Q: What does DFT-PBEsol give for a kink in the step along [011] on the (100) surface of Co in Fm-3m, no. 225 (unreconstructed, from vicinal (11 -2 1), kink spacing 7.3 Å, terrace width 9.0 Å, averaged over Co atoms with coordination number 7 (cutoff 2.94 Å))?
A: The outward displacement from the bulk position normal to the vicinal surface is -0.12 Å, the average relative bond-length change Δd/d_bulk is -2.1 %, the ε_d − E_F (occupied states only) is -2.06 eV and the atomic moment μ_at is 1.83 μB.